According to r²SCAN+rVV10, Sc2RuAg in Fm-3m has a density of 7.04 g/cm³, an energy above competing phases of 77 meV/atom, a cohesive energy of 5.01 eV/atom and a states at Fermi level of 0.56 per eV per atom.

According to GGA-PBEsol, Hf2IrN2 in I4/mmm has a density of 15.79 g/cm³, an energy above competing phases of 18 meV/atom and a states at Fermi level of 0.31 per eV per atom.

According to r²SCAN+U, Ga7Ti8IrF48 in P-1 has a density of 4.10 g/cm³ and an energy above competing phases of 53 meV/atom.

At the r²SCAN level, VNi6Al in P63/mmc shows a density of 8.23 g/cm³, an energy above competing phases of 12 meV/atom, a cohesive energy of 4.86 eV/atom and a states at Fermi level of 0.23 per eV per atom.

According to r²SCAN, LaPt6B2 in R-3m has a density of 15.57 g/cm³, an energy above competing phases of 28 meV/atom, a cohesive energy of 6.33 eV/atom and a states at Fermi level of 0.34 per eV per atom.

According to r²SCAN, Hf8C5 in R-3m has a density of 12.48 g/cm³, an energy above competing phases of 26 meV/atom, a cohesive energy of 7.76 eV/atom and a states at Fermi level of 0.30 per eV per atom.

At the r²SCAN+rVV10 level, pyrochlore Y2Ti2O7 (nonmagnetic calculation) shows a density of 5.01 g/cm³ and a cohesive energy of 7.21 eV/atom. Measurements on Y2Ti2O7 (Fd-3m) find a density of 5030 kg/m³.

According to r²SCAN, MnV2O4 in I41/amd has a density of 4.86 g/cm³, an energy above competing phases of 13 meV/atom and a cohesive energy of 5.89 eV/atom. Experiment gives MnV2O4 (cubic spinel, Fd-3m) a density of 4.76 g/cm³ (pycnometry).